DFT results

We ran PBEsol on FeCo3Pd in P21/m and found that its density of states within about 0.2 eV of the Fermi level is 0.865 states/eV per atom, its spin polarisation near the Fermi level is -67.68 % and its largest spin moment on one atom is 2.733 μB. When Pd2Si in P-62m ((11-20) plane strained biaxially by -2%) is calculated with PBEsol, the density of states within about 0.2 eV of the Fermi level is 0.200 states/eV per atom, the energy relative to the unstrained cell is 6.355 meV/atom and the mean in-plane stress, positive in tension is -3.566 GPa. When Nb2GaC MAX phase in P63/mmc is calculated with LDA, the density of states within about 0.2 eV of the Fermi level is 0.440 states/eV per atom. We ran HISS+SOC on ordered Ta0.5Nb0.5Te2 in R3m and found that its density of states within about 0.2 eV of the Fermi level is 0.508 states/eV per atom. When Ba4Mg3Cu in P4/mmm is calculated with r²SCAN+SOC, the density of states within about 0.2 eV of the Fermi level is 0.958 states/eV per atom. When Zr6PtAl2 in P-62m is calculated with LAK, the density of states within about 0.2 eV of the Fermi level is 0.921 states/eV per atom. When Fe6SiGe in P4/mmm (spins ferromagnetic) is calculated with PBEsol, the density of states within about 0.2 eV of the Fermi level is 0.792 states/eV per atom, the spin polarisation near the Fermi level is -10.85 % and the largest spin moment on one atom is 2.545 μB. We ran LDA on Y2Zn2Cu in C2/m and found that its density of states within about 0.2 eV of the Fermi level is 0.723 states/eV per atom. When VNi3Se4 in P-42m (+2% biaxial strain in the (001) plane, other dimensions held) is calculated with HSE06, the density of states within about 0.2 eV of the Fermi level is 0.737 states/eV per atom, the energy relative to the unstrained cell is 3.547 meV/atom and the mean in-plane stress, positive in tension is 1.205 GPa. We ran PBEsol on HgSnGePAs in Pm and found that its density of states within about 0.2 eV of the Fermi level is 0.102 states/eV per atom, its shear modulus (Hill average) is 22.57 GPa, its Young's modulus (Hill average) is 58.46 GPa, its Poisson's ratio (Hill average) is 0.295, its longitudinal speed of sound in a polycrystal is 3.351 km/s and its transverse speed of sound in a polycrystal is 1.806 km/s. We ran LDA on B20 PtAl in P213 (+1.5% uniaxial strain along [110]) and found that its density of states within about 0.2 eV of the Fermi level is 0.210 states/eV per atom. We ran PBEsol on Rh3NiAl6 in Amm2 (under 4 GPa pressure) and found that its density of states within about 0.2 eV of the Fermi level is 0.439 states/eV per atom. When Cu2Al5 in R-3m ((0001) plane strained biaxially by +1.6%) is calculated with SCAN+rVV10, the density of states within about 0.2 eV of the Fermi level is 0.345 states/eV per atom. When Cs2BiF6 in Fm-3m is calculated with PBEsol (remark: doubtful: the average over energy may be far from the value at the Fermi level itself, and can even change the other way), the density of states within about 0.2 eV of the Fermi level is 0.538 states/eV per atom. We ran HSE06 on Ca5Pb4Al in P4/mmm and found that its density of states within about 0.2 eV of the Fermi level is 0.328 states/eV per atom. We ran PBEsol on PdAuAg2Sn6 in P2 (+1.6% strain applied along the [100] axis) and found that its density of states within about 0.2 eV of the Fermi level is 0.408 states/eV per atom, its energy relative to the unstrained cell is 0.718 meV/atom and its uniaxial stress, positive in tension is 0.590 GPa. We ran r²SCAN+rVV10 on rock-salt TaC in Fm-3m and found that its density of states within about 0.2 eV of the Fermi level is 0.294 states/eV per atom and its mean Fermi velocity is 10.21 10⁵ m/s. We ran SCAN on CrMoO3 in R-3c and found that its density of states within about 0.2 eV of the Fermi level is 0.780 states/eV per atom, its spin polarisation near the Fermi level is 10.49 % and its largest spin moment on one atom is 3.585 μB. We ran LDA on TiMoCo in Imm2 and found that its density of states within about 0.2 eV of the Fermi level is 1.120 states/eV per atom and its mean Fermi velocity is 2.402 10⁵ m/s. We ran PBEsol on PtPd2NiGe4 in Pm (+4.5% [001] uniaxial strain, lateral dimensions fixed) and found that its density of states within about 0.2 eV of the Fermi level is 0.334 states/eV per atom, its energy relative to the unstrained cell is 16.94 meV/atom and its uniaxial stress, positive in tension is 7.981 GPa. We ran PBEsol on Zr4Ru2NiGa in R-3m (+0.8% strain applied along the [0001] axis) and found that its density of states within about 0.2 eV of the Fermi level is 0.790 states/eV per atom, its energy relative to the unstrained cell is 0.311 meV/atom and its uniaxial stress, positive in tension is 0.842 GPa. When Hf3PdCoAgAl3 in P-6 (fixed Hf3PdCoCuAl3 cell) is calculated with r2SCAN, the density of states within about 0.2 eV of the Fermi level is 0.356 states/eV per atom. We ran PBEsol on V2TiZr2N5 in R3m and found that its density of states within about 0.2 eV of the Fermi level is 0.500 states/eV per atom. When Hf2SiPTe2 in P-4m2 is calculated with r²SCAN+rVV10, the density of states within about 0.2 eV of the Fermi level is 0.198 states/eV per atom.